Calculated properties

With r2SCAN-D4/SMD//B3LYP-D4, we obtain for the breaking of the Si-N bond by OH⁻(aq) in SiN_x modeled as the cluster Si(OH)2F-NHSiH3 (explicit solvation by 3 further H2O, 1 mol dm⁻³ etchant, by an associative mechanism) (remark: this method missed its lab check) a G(reactant complex) − G(separated reactants) at 25 °C of -25.1 kJ mol⁻¹, a first transition-state Gibbs energy referenced to infinitely separated reactants (silicon–oxygen bond formation and 2 hydrogen transfers, 25 °C) of 24.7 kJ mol⁻¹, a relative free energy ΔG of the adduct IM1 at 25 °C (separated reactants taken as zero) of -21.4 kJ mol⁻¹, a Gibbs free energy change from the isolated reactants to the second transition state (hydrogen transfer) at 25 °C of 5.2 kJ mol⁻¹, a free energy of intermediate 2 (an adduct) with respect to the isolated reactants at 25 °C of 2.9 kJ mol⁻¹ and a ΔG(INT3, adduct) vs. separated reactants at 25 °C of -12.3 kJ mol⁻¹.

Calculations on the O-site N dopant in amorphous InGaZnO (In/Ga/Zn = 10/1/1) (n-type limit (EF at the CBM), chemical potentials set by ½N2 and ½O2, original first shell of the O site: Zn at 2.03 Å, In at 2.13, 2.16 and 2.37 Å) with HSE06 (relaxed in HSE06) (remark: a learned potential made the glass; not checked against measurements, and a related check on crystals missed; one site in one model) yield a defect formation energy E^f[X^q] for q = 0 of 4.55 eV and a defect formation energy E^f[X^q] for q = -1 of 3.85 eV.

With harmonic transition-state theory on optB88-vdW//rev-vdW-DF2, we obtain for the TaCl(a) → Ta(a) + Cl(a) dissociation step on the Al-terminated Al3Ta(110) facet (remark: the same calculation in rev-vdW-DF2 missed its lab check on barriers) a base-10 logarithm of the forward reaction rate constant in s⁻¹ at 200 °C of 2.7, a base-10 logarithm of the forward reaction rate constant in s⁻¹ at 300 °C of 4.4, a base-10 logarithm of the forward reaction rate constant in s⁻¹ at 400 °C of 5.6 and a 300 °C reverse rate constant per site at unit coverages, log10(k/s⁻¹) of 11.3.

Calculations on the reaction Al-O + NH3 → Al-NH2 + H-O of one molecule with one Al-O bond in Zr2Al2O7 in the amorphous state (at one 1.85 Å bond picked for a low transition state, with the attacked Al bonded to 5 O, and the leaving O to 1 Al and 3 Zr at angles of 91°, 101° and 110° to the bond, before the molecule comes) with r2SCAN+rVV10 (remark: a learned potential made the glass) yield a Bader atomic charge Q of the attacked aluminum centre of 2.50 e and a Bader charge of the leaving oxygen of -1.44 e.

With rev-vdW-DF2, we obtain for the reaction SiH2N(CH3)2* → SiHN(CH3)2* + H* on Co/Si-terminated CoSi(100) (remark: not checked against measurements) a reaction energy at infinite separation of the adsorbed species of 0.32 eV.

Calculations on a Si atom (bonded to 4 Si at 2.35 to 2.38 Å; 9.0 Å into the Si from the interface) in a stack of (001)Si/Si2N2O structure with r2SCAN ΔSCF on HSE06 geometries (remark: atoms' shifts narrowly missed their lab check; one small model of the interface; the frozen core made Si's shifts 12% too large in test molecules) yield an EB − ⟨EB⟩ for Si 2p (average taken inside the Si layer) of 0.00 eV.

With B2GP-PLYP-D3(BJ)//ωB97X-D3(BJ), we obtain for TaFCl2 → TaCl2 + F (gas phase) (remark: not checked against measurements; a ground state's spin is unsure) a bond dissociation energy at 0 K of 6.43 eV.

Calculations on Nb(CH3O)2* on Si-terminated NbSi2(10-12) with rev-vdW-DF2 yield a minimum bond length from adsorbed-species niobium to surface silicon of 2.56 angstrom, a shortest Nb-Nb bond length at the adsorbate/surface interface of 3.20 angstrom, a minimum bond length from adsorbed-species oxygen to surface silicon of 1.76 angstrom, a d_max(Nb-O) within the adsorbate of 2.30 angstrom and a d_max(C-O) within the adsorbate of 1.45 angstrom.

Calculations on V_O–H complex near the a-SiO2/a-InGaZnO4 interface (in the amorphous SiO2, 0.3 Å away from interface 1) with r2SCAN (remark: one site in one model; a nearby site is lower; a lower state of another sort isn't counted; the passivant doesn't stay bonded at the defect; its depth differs with its charge; not checked against measurements) yield an energy change on passivation, atoms exchanged with H2 molecules, Fermi level at midgap of amorphous InGaZnO4 (negative if exothermic) of -1.13 eV.

With harmonic transition-state theory on rev-vdW-DF2, we obtain for the surface reaction Ta(NH2)I4(a) → Ta(NH2)I3(a) + I(a) on the N termination of ε-TaN(10-11) (remark: this method missed its lab check on barriers; the barrier may be far too high, as the path may not begin at the reactant's lowest pose) a base-10 logarithm of the forward reaction rate constant in s⁻¹ at 200 °C of 5.4, a base-10 logarithm of the forward reaction rate constant in s⁻¹ at 300 °C of 6.5, a base-10 logarithm of the forward reaction rate constant in s⁻¹ at 400 °C of 7.4 and a 300 °C reverse rate constant per site at unit coverages, log10(k/s⁻¹) of -4.8.

With CCSD(T)//PBE0-D3(BJ), we obtain for the gas-phase reaction MoCl5(PH3) → MoCl5 + PH3 a bond dissociation energy at 298 K (as an enthalpy) of 64.9 kJ mol⁻¹.

Calculations on the gas-phase reaction Cu(guan) → Cu + guan (guan: N,N'-diisopropyl-2-dimethylamidoguanidinato) with PBE0-D3(BJ) (remark: not checked against measurements) yield a bond dissociation energy at 298 K (as an enthalpy) of 241.1 kJ mol⁻¹ and a ΔS of reaction at T = 298 K and p = 1 bar of 139 J/(mol K).

Calculations on the gas-phase dissociation Ti(NMe2)(OH)3⁻ → Ti(OH)3 + NMe2⁻ with ωB97M-V//ωB97X-D3(BJ) (remark: not checked against measurements) yield a dissociation energy (T = 0 K) of 2.91 eV.

With LAK + Boltzmann transport with a constant mean free path, we obtain for Au [Fm-3m] (r2SCAN structure) (remark: the same calculation in r2SCAN missed its lab check) a Hall carrier concentration nH at 295 K (from the magnitude of the mean RH) of 8.41 ×10²² cm⁻³ and a Hall mobility per nm of mean free path at 295 K of 0.872 cm2/V·s.

Calculations on a chlorine interstitial (Cl(i)) in diamond (carbon) (in the lowest-energy configuration along its migration path) with HSE06 (remark: the same calculation in r2SCAN missed its lab check) yield a lowest diagonal component of the elastic dipole tensor in its principal axes, for charge state -1 and a Fermi level at the valence band edge (positive if it swells the crystal) of 17.8 eV, an intermediate principal value of the elastic dipole tensor (positive = expansive) for charge state -1, Fermi level at the VBM of 70.8 eV and a P_max(q = -1, EF = E_VBM), largest eigenvalue of the elastic dipole tensor (positive = expansion) of 70.9 eV.

With HSE06, we obtain for Cl on Sb's site in AlSb [F-43m] (remark: spin-orbit coupling matters here, and is left out) a charge-state transition level (+2/0) referenced to the VBM of 0.73 eV and a charge-state transition level (+2/0) under the CBM of 1.02 eV.

With ωB97X-D3(BJ), we obtain for the gas-phase reaction CoCp(CO)2 + Si(NH2)4 → Co(NHSi(NH2)3)(CO)2 + CpH (second reactant: a molecular model of an amino group; surface modeled: silicon nitride) a r(H–C) for the bond formed in the second product of 1.11 angstrom and a H-C Mayer BO (bond formed, product 2) of 0.92.

Calculations on the reaction Ru(cymene)(chd)* → Ru(cyclo[CH2CHCHCHCHCH])(cymene)* + H* on Ru(0001) precovered with 10.1 H per nm² (1.59 nm² cell, chd: 1,3-cyclohexadiene, cymene: p-cymene) with r2SCAN+rVV10//rev-vdW-DF2 (remark: the same calculation in rev-vdW-DF2 missed its lab check on clean surfaces' barriers; the search may have missed a lower arrangement of the layer; any barrier to entering the layer is left out) yield a transition-state energy relative to the gas-phase reactant of -1.11 eV.

Calculations on an anatase TiO2 supercell of 16 formula units with 1 N and 1 F substituting for O (lowest-energy configuration found, zero stress, space group Pmm2) with r2SCAN+rVV10 (remark: not checked against measurements) yield a mean distance between titanium and its coordinating neighbours of 1.946 angstrom and a Ti effective coordination number of 5.9.

Calculations on a surface Ir atom (bonded to 9 Ir, and to Cl and Mo of the adsorbate; 0.1 Å above the adsorbate-free surface's top heavy atom; one of 2 alike) beside intact adsorbed MoCl5 on clean Ir(111) (coverage = 0.98/nm2) with PBEsol ΔSCF on r2SCAN+rVV10 geometries (remark: its lab check passed, but had no case like this; may be in another magnetic state) yield an Ir 4f7/2 binding energy (referenced to the Fermi level, calibrated to one measured line) of 60.58 eV and an Ir 4f7/2 BE shift from the substrate signal of -0.23 eV.

Calculations on the (113)-twin boundary in MnP-prototype NiSi with r2SCAN (remark: not checked against measurements) yield a work of separation of the interface of 2.81 J m⁻².

With r2SCAN+rVV10//rev-vdW-DF2, we obtain for CHCHCCH* → CHCCHC* + H* on Cu(111) (remark: not checked against measurements) a reaction energy at infinite separation of the adsorbed species of 0.95 eV.

Calculations on Mn on Hf's site in monoclinic HfO2 [P21/c] (charge +1, spin 2, about C1 symmetry, nucleus: O with 3 Hf at 2.05 to 2.14 Å, 5.19 Å from the atom with the most spin) with PBEsol on HSE06 geometries (remark: the ground state is unsure; the sign means little, as η is near 1) yield a ¹⁷O quadrupolar coupling constant CQ of -1.21 MHz.

With PBEsol on r2SCAN geometries, we obtain for C on O's site (in the electrode's outer plane; nearest its centre are C at 0.0 Å, N at 1.4 Å and Ti at 2.1 Å) in a stack of TiN(001)/a-HfO2/TiN(001) (+5.2 O/nm²) (remark: atoms' shifts narrowly missed their lab check; one small model of the interface; the stack has a lower, rebuilt form; includes a wider rearrangement of the stack; atoms move off their sites) a defect-induced initial-state ΔEB(N 1s) for one atom at a distance of 3.1 Å from the defect center of -0.06 eV.